Computed values

Compound  Case  Method  Remark  Result
RhH(CO)4 on NH/Rh(111) at a precoverage of 6.0 NH/nm²  slab cell with a surface area of 1.01 nm²  optB88-vdW//rev-vdW-DF2  the same calculation in rev-vdW-DF2 missed its lab check on clean surfaces; a bond is so stretched that an adsorbate may be little more than its pieces; the layer rearranges into a higher form than its reference, and a lower one may exist; an adsorbed state may be short-lived; it may split as it lands  adsorption energy (negative values indicate binding) -2.84 eV; change in adsorption energy relative to the clean surface (positive = weaker binding) 0.79 eV
HN(CH3)2 adsorbed on Al-terminated γ-TiAl(110) precovered with 17.5 Al per nm²  1.37 nm² cell  RPBE//rev-vdW-DF2  the same calculation in rev-vdW-DF2 missed its lab check on clean surfaces  adsorption energy (negative values indicate binding) -0.46 eV; change in adsorption energy relative to the clean surface (positive = weaker binding) 0.10 eV
HF adsorbed on Si-terminated Mo3Si(110) precovered with 17.7 F per nm²  slab cell with a surface area of 1.35 nm²  rev-vdW-DF2  this method missed its lab check on clean surfaces; the surface itself rearranges  adsorption energy (negative values indicate binding) -0.17 eV; change in adsorption energy relative to the clean surface (positive = weaker binding) 0.07 eV
SiH2I2 adsorbed on Ni/Si-terminated NiSi(111) precovered with 1.3 iPr-amd per nm²  1.54 nm² cell, iPr-amd: N,N'-diisopropylacetamidinate  RPBE//rev-vdW-DF2  the same calculation in rev-vdW-DF2 missed its lab check on clean surfaces; an adsorbed state may be short-lived  adsorption energy (negative values indicate binding) 0.36 eV